{"formula": "BAs", "sg": "#216", "case": "relaxed shear on the (111) plane in the [11-2] direction at a fixed hydrostatic pressure of −2 GPa, stress and strain measured from equilibrium at that pressure", "xc": "r2SCAN", "interatomic distance of the most elongated B-As neighbor pair at 38.5% applied shear strain [Å]": 2.215, "interatomic distance of the most elongated B-As neighbor pair at 42% applied shear strain [Å]": 2.239, "interatomic distance of the most elongated B-As neighbor pair at 45.5% applied shear strain [Å]": 2.264}